First-principles data

We ran r2SCAN on r2SCAN+rVV10 geometries on an O atom (in C5MoO5; bonded to C; O-C 1.13 Å) of reacted Mo(CO)6 (split into C5MoO5 (on Pt) and CO (on Pt)) on clean Pt(111) surface (coverage 0.94 per nm²) (remark: other products may be lower; a charge-transfer final state, so the main line may lie higher) and found that its Bader charge of O with the core hole (hole charge included) is -0.69 e and its change in adsorbate Bader electron population from the ground state to the core-hole state (overestimates electron transfer) is 0.95.

We ran r2SCAN meta-GGA on the Zr–Ca complex (Zr_Hf–Ca_Hf) in monoclinic hafnium dioxide in P2_1/c, monoclinic (charge -2) and found that its net Bader charge of one oxygen atom located 0.7 Å from the centre of the defect is -1.28 e, its net Bader charge of one oxygen atom located 2.4 Å from the centre of the defect is -1.29 e, its net Bader charge of one oxygen atom located 2.5 Å from the center of the defect, for the lower-valued of 2 kinds of site there is -1.36 e, its Bader charge on a single O atom at 2.5 Å from the defect centre, the higher of 2 distinct values there is -1.29 e, its net Bader charge of one hafnium atom located 2.7 Å from the centre of the defect is 2.63 e and its net Bader charge of one oxygen atom located 2.9 Å from the centre of the defect is -1.36 e.

When a surface O atom (bonded to H and Ta, and to Ti of the adsorbate; donating an H bond to O; 1.1 Å below the adsorbate-free surface's top heavy atom) beside the adsorbed product of the step O-H* + Ti(OiPr)4 → O-Ti(OiPr)3* + iPrOH on OH-terminated amorphous Ta2O5 (4.7 OH nm⁻²) (coverage 0.79 per nm²) is calculated with r2SCAN on r2SCAN+rVV10 geometries (remark: one small patch, and a learned potential made the glass; the surface is metastable, as it has a lower form; the product may have lower forms), the net Bader charge of the oxygen atom in the ground state is -1.32 e and the Bader charge of O with the core hole (hole charge included) is -0.85 e.

We ran r2SCAN on r2SCAN+rVV10 geometries on a surface O atom (bonded to 2 Si; 4.0 Å below the adsorbate-free surface's top heavy atom) beside reacted Hf(OiPr)4 (split into C9H21HfO3 (on O) and C3H7O (on Si)) on SiO2 (amorphous, Si-CH3 coverage 4.1 nm⁻²) (coverage 0.34 per nm²) (remark: one small patch, and a learned potential made the glass; other products may be lower) and found that its net Bader charge of the oxygen atom in the ground state is -1.63 e and its Bader charge of O with the core hole (hole charge included) is -0.91 e.